compound  symmetry  case  method  remark  ionization energy [eV]  observed
AlLaN$_2$  P2$_1$/c, No. 14  (100) facet  r2SCAN+rVV10  -  2.64  -
BeIn$_2$S$_4$  P2$_1$/m, No. 11  (001) facet  r2SCAN+rVV10  -  7.03  -
MgI  P-3m1  (0001) surface  r2SCAN+rVV10  -  4.65  -
YOBr (yttrium oxybromide)  Pmmn, No. 59  (001) facet  r2SCAN+rVV10  -  7.85  -
ScBe3AlC3  P21/m  (10-1) surface  r2SCAN meta-GGA  -  3.68  -
BaAgSb  P63/mmc  (10-12) surface  r2SCAN+rVV10  -  3.38  -
LiOH (lithium hydroxide)  P-3m1, No. 164  (0001) facet  r2SCAN+rVV10  -  4.67  -
AlN$_2$Sc  R-3m, No. 166  (10-14) facet  r2SCAN meta-GGA  -  4.13  -
InAs (indium(III) arsenide)  -  (110) facet  r2SCAN+rVV10  -  5.10  ionisation energy = 5.31 eV (single crystal, (110) face, 2.5e+15 carriers per cm³, 300 K, photoelectric emission)
NaOH (sodium hydroxide)  Cmc2$_1$, No. 36  (010) facet  r2SCAN+rVV10  -  4.18  -
antifluorite K2PtCl6  Fm-3m  (111) surface  r2SCAN+rVV10  -  6.97  -
BaIn$_2$Se$_6$Si  I422, No. 97  (100) facet  r2SCAN+rVV10  -  5.62  -
CuKrBr  P4/nmm  (001) surface  r2SCAN+D4  -  5.33  -
calcite-type indium orthoborate  -  (10-14) facet  r2SCAN+rVV10  -  7.14  -
CaMgSi (calcium magnesium silicide)  P4/nmm, No. 129  (001) facet  r2SCAN meta-GGA  -  2.16  -
CuS$_2$Tm  P2/m, No. 10  (001) facet  r2SCAN meta-GGA  4f levels left out  5.26  -
delafossite copper gallium oxide  R-3m, No. 166  (01-12) facet  r2SCAN meta-GGA  -  4.91  -
CuH$_2$KO$_2$  P2$_1$/c, No. 14  (001) facet  r2SCAN+rVV10  -  4.08  -
trigonal yttrium oxyfluoride  -  (0001) facet  r2SCAN+D4  -  6.74  -
BaIrLi  P4/nmm, No. 129  (001) facet  r2SCAN+rVV10  -  2.31  -
TaOCl$_2$ (tantalum oxide dichloride)  C2/m, No. 12  (100) facet  r2SCAN+rVV10  -  5.97  -
Lu3InSe6  R-3  (0001) surface  r2SCAN+rVV10  -  6.50  -
ThN2H2  P-3m1  (0001) surface  r2SCAN+rVV10  -  4.15  -
BaCuNd$_2$O$_5$  P4/mbm, No. 127  (101) facet  r2SCAN meta-GGA  4f levels left out  3.56  -